{"formula": "LaAu3In4", "sg": "P4/mmm", "xc": "r2SCAN+rVV10", "density [g/cm³]": 10.52, "energy above competing phases [meV/atom]": 1, "cohesive energy [eV/atom]": 3.82, "states at Fermi level [per eV per atom]": 0.40}
{"formula": "SnSe2O8", "sg": "C2/c, monoclinic", "xc": "r2SCAN+rVV10", "density [g/cm³]": 4.29, "energy above competing phases [meV/atom]": 133, "cohesive energy [eV/atom]": 3.73}
{"formula": "Ba8CuIn2", "sg": "C2/m", "xc": "r2SCAN+rVV10", "density [g/cm³]": 4.84, "energy above competing phases [meV/atom]": 36, "cohesive energy [eV/atom]": 2.71, "states at Fermi level [per eV per atom]": 0.61}
{"formula": "OsSc4Cl4", "sg": "C2/c, monoclinic", "xc": "r²SCAN", "density [g/cm³]": 4.30, "energy above competing phases [meV/atom]": -79, "cohesive energy [eV/atom]": 4.97}